{"formula": "Al7 Au2 Sr3", "sg": "R-3m, no. 166", "xc": "r2SCAN", "width of the hyperbolic region [eV]": 0.00, "interband ε2 averaged over 800–2500 nm": 40}
{"formula": "Bi1 Rh1 Se1", "sg": "P2_13, no. 198", "xc": "r2SCAN", "electron effective mass [m_0]": 0.68}